Simulation summary

- NbN-gated GaN with a 12-monolayer nitride barrier (layer sequence 9×Al, 1×In, 2×Al) and In in channel monolayer 3 at strain ε = +0%: PBE (remark: planes in order from the GaN) sheet carrier density 15.8 10¹²/cm², lowest buckling distance among the nitride planes 0.57 Å, 2D electron gas depth 5.90 Å, subband splitting energy 0.930 eV
- Hf on nitride planes Al·Al·Al·Al·Al·Al·Al·Al·Al·Al·Al·Ga on GaN at +0% strain, In in channel plane 3: PBE (remark: planes in order from the GaN) sheet carrier density 29.1 10¹²/cm², mean energy barrier height 1.72 eV, lowest buckling distance among the nitride planes 0.57 Å, 2D electron gas depth 5.79 Å, subband splitting energy 0.968 eV
- TaC on nitride planes Al·Al·Al·Al·Al·Al·Al·Al·Al·Al·Al·Al on GaN at −2% strain, In in channel plane 2: LDA (remark: planes in order from the GaN) sheet carrier density 21.4 10¹²/cm², mean energy barrier height 2.25 eV, lowest buckling distance among the nitride planes 0.58 Å, 2D electron gas depth 3.47 Å, subband splitting energy 1.06 eV
- TiN on nitride planes Al·Al·Al·Al·Al·Al·Al·Ga·Ga on GaN at −1% strain, In in channel plane 3: PBE (remark: planes in order from the GaN) sheet carrier density 15.1 10¹²/cm², mean energy barrier height 1.78 eV, lowest buckling distance among the nitride planes 0.59 Å, 2D electron gas depth 5.94 Å, subband splitting energy 1.02 eV
- TiC on nitride planes Al·Al·Al·Al·Al·Al·Al·Al·Al·Al·Al on GaN at −1% strain: LDA (remark: planes in order from the GaN) sheet carrier density 9.48 10¹²/cm², mean energy barrier height 2.25 eV, lowest buckling distance among the nitride planes 0.57 Å, 2D electron gas depth 14.0 Å, subband splitting energy 0.298 eV
- Sc/(AlN)_13/GaN (ε = +0%, In in channel layer 3): PBE (remark: planes in order from the GaN) sheet carrier density 41.6 10¹²/cm², mean energy barrier height 1.33 eV, lowest buckling distance among the nitride planes 0.57 Å, 2D electron gas depth 5.68 Å, subband splitting energy 1.00 eV
- Ti on nitride planes Al·Al·Al·Al·Al·Al·Al·Al on GaN at −2.1% strain, In in channel plane 2: LDA (remark: planes in order from the GaN) sheet carrier density 37.2 10¹²/cm², mean energy barrier height 1.54 eV, lowest buckling distance among the nitride planes 0.57 Å, 2D electron gas depth 3.42 Å, subband splitting energy 1.11 eV
- HfN on nitride planes Al·Al·Ga·Al·Al·Ga on GaN at +0% strain, In in channel plane 2: LDA (remark: planes in order from the GaN) sheet carrier density 21.7 10¹²/cm², mean energy barrier height 1.15 eV, lowest buckling distance among the nitride planes 0.55 Å, 2D electron gas depth 3.35 Å, subband splitting energy 0.856 eV
- MoN on nitride planes Al·Al·Al·Al·Al·Ga on GaN at +0% strain, In in channel plane 2: PBE (remark: planes in order from the GaN) sheet carrier density 21.2 10¹²/cm², mean energy barrier height 1.50 eV, lowest buckling distance among the nitride planes 0.58 Å, 2D electron gas depth 3.78 Å, subband splitting energy 0.825 eV
- NbC on nitride planes Al·Al·Al·Al·Al·Al·Al·Al·Al·Al·Ga·Ga on GaN at −2.4% strain, In in channel plane 3: PBE (remark: planes in order from the GaN) sheet carrier density 16.7 10¹²/cm², mean energy barrier height 2.16 eV, lowest buckling distance among the nitride planes 0.61 Å, 2D electron gas depth 6.00 Å, subband splitting energy 1.15 eV